CrNb8Mo3O32 [P1], (010) surface, no spin
functional: DFT-r2SCAN
remark: may be polar
E_surf: 0.66 J/m²

K₂Pb₂Te₃ [C2/c, #15], (310) surface plane
functional: r²SCAN+rVV10
E_surf: 0.30 J/m²

Ta₃Ni₄ [I4/mmm, #139], (110) surface plane
functional: DFT-r2SCAN
remark: on (110), next to Ta
final-state energy for CH₄ dissociation onto adjacent sites (r2SCAN): -1.13 eV

SmZnPO [R3̄m, #166], (0001) surface plane
functional: DFT-r2SCAN
E_surf: 0.52 J/m²

Fe3NiSi [R3m]
functional: DFT-r2SCAN
compression modulus: 185 GPa

Mg₂CdS₃ [Cmc2₁, #36]
functional: a fit to the RPA's screening (on r²SCAN's bands)
inverse screening length μ: 1.21 Å⁻¹

Sr₇Cu₁₆VSi₈Se₃₂ [P1, #1]
functional: r²SCANh
mass per unit volume: 4.92 g cm⁻³
ΔE vs. competing phases: 52 meV per atom

Fe8Co [I4/mmm]
functional: DFT-r2SCAN
crystal elongation from the Wulff construction: 1
flatness of the equilibrium crystal shape: 1.01
Wulff-averaged surface energy: 2.624 J/m²
formation energy of a 5 nm nanoparticle: 0.177 eV/atom
particle sphericity from the Wulff construction: 0.97

Zr₄Co₇Ge₆ [Im3̄m, #229]
functional: DFT-r2SCAN
compression modulus: 164 GPa

Pt₅In [Cmmm, #65]
functional: BEEF-vdW
mass per unit volume: 18.15 g cm⁻³
ΔE vs. competing phases: 4 meV per atom
total density of states (TDOS) at E_F: 1.12 per eV per atom

CaCu₉Ga₂ [I4₁/amd, #141], compare: mixture
functional: PBEsol against the same mixture relaxed again
ΔE vs. competing-phase mixture (PBEsol): 16 meV per atom

La₂Al₂Sn [P4/mbm, #127], (201) surface plane
functional: DFT-r2SCAN
E_ad (intact NH₃, r2SCAN): -0.88 eV